Calculated properties

- SrCu (space group P63/mmc), (0001) surface: DFT (r2SCAN) (remark: on (0001), N next to Sr, H to Cu and Sr) Ea(NH3* dissociation, r2SCAN) 1.13 eV, r2SCAN E_act for surface dissociation of NH3 (gas-phase initial state) 0.53 eV, r2SCAN energy of NH3 fragments coadsorbed on neighboring sites -1.57 eV, r2SCAN transition-state energy for NH3 dissociation 0.531 eV